Computed values

Formula & Symmetry & Method & E$_f$ [eV per atom] \\
\hline
monoclinic Zr-Re compound Zr$_5$Re & C2/m & r²SCAN & -0.1 \\
ScHf4N5 & R-3m & r²SCAN & -2.0 \\
cubic titanium indium boride Ti$_3$InB & Pm-3m & r²SCAN & -0.5 \\
tetragonal silver cadmium oxide Ag$_2$CdO$_4$ & I4$_1$/a & r2SCAN+U & -0.6 \\
TlCuThSe3 & Cmcm & HSE & -1.2 \\
Lu2MgS4 & Fd-3m & r2SCAN0 & -2.3 \\
LaTi2N2 & Immm & r²SCAN & -1.5 \\
rhombohedral lithium tin phosphide LiSnP & R-3m & vdW-DF-cx & -0.4 \\